{"formula": "CsFeSe2", "sg": "C2/c", "xc": "r²SCAN+rVV10", "enthalpy of formation [eV/atom]": -0.92}
{"formula": "Be3CaO4", "sg": "Ama2, orthorhombic", "xc": "HSE", "enthalpy of formation [eV/atom]": -2.85}
{"formula": "YTiN2", "sg": "C2/m", "xc": "r²SCAN", "enthalpy of formation [eV/atom]": -1.86}
{"formula": "La2NI3", "sg": "P-1, triclinic", "xc": "vdW-DF-cx", "enthalpy of formation [eV/atom]": -1.66}
{"formula": "HfV", "sg": "R-3m", "xc": "r²SCAN", "enthalpy of formation [eV/atom]": 0.03}
{"formula": "ThFeC", "sg": "P42/mmc", "xc": "GGA-PBEsol", "enthalpy of formation [eV/atom]": -0.25}
{"formula": "ZrMo2O8", "sg": "C2/c", "xc": "r²SCAN", "enthalpy of formation [eV/atom]": -2.54}
{"formula": "BiAgTeSe", "sg": "Pnma, orthorhombic", "xc": "r²SCAN+rVV10", "enthalpy of formation [eV/atom]": -0.20}
{"formula": "ScSiBi4", "sg": "P-1, triclinic", "xc": "r²SCAN+rVV10", "enthalpy of formation [eV/atom]": -0.23}
{"formula": "Ti4Rb3F16", "sg": "P-4m2, tetragonal", "xc": "r²SCAN", "enthalpy of formation [eV/atom]": -3.58}
{"formula": "Pb7C2", "sg": "R-3m, rhombohedral", "xc": "r²SCAN", "enthalpy of formation [eV/atom]": 0.71}
{"formula": "InCu6P3", "sg": "P3m1, trigonal", "xc": "r²SCAN+rVV10", "enthalpy of formation [eV/atom]": -0.07}
{"formula": "Ni11Sb", "sg": "P-3m1", "xc": "GGA-PBEsol", "enthalpy of formation [eV/atom]": -0.02}
{"formula": "AlRuMnTi", "sg": "F-43m, cubic", "xc": "GGA-PBEsol", "enthalpy of formation [eV/atom]": -0.49}
{"formula": "Re3Ti5Sr8O24", "sg": "P4/m, tetragonal", "xc": "r²SCAN+U", "enthalpy of formation [eV/atom]": -3.07}
{"formula": "NbTaSi2N6", "sg": "C2/c, monoclinic", "xc": "r²SCAN", "enthalpy of formation [eV/atom]": -1.09}